| Formula | Space group | Case | Functional | Density of states N(E) averaged over approximately EF ± 0.4 eV [states/eV per atom] |
|---|---|---|---|---|
| rhombohedral ZnY8As3Te4 | R-3m | Si replacing As (SiAs), substitution level 1/6 | DFT (r2SCAN) | 0.401 |
| rhombohedral ZnGeH6 | R-3 | Li replacing Zn (LiZn), substitution level 1/4 | hybrid DFT (HSE06) | 0.090 |
| hexagonal Rh6CaAs4 | P-6m2 | - | r2SCAN+SOC | 0.455 |
| cubic Cu2YMg | Fm-3m | Pd replacing Cu (PdCu), 12.5% Pd substitution | MS2 | 0.622 |
| Sc6N5 | C2/m | - | DFT (r2SCAN) | 0.202 |
| tetragonal Al5CoTaTi3 | P4mm | - | DFT (LDA) | 0.736 |
| monoclinic NiSrSi2 | P21/m | - | optB86b-vdW | 0.450 |
| tetragonal Ti2Ge | I4/mmm | Pb replacing Ge (PbGe), substitution level 1/10 | HSE12s | 0.788 |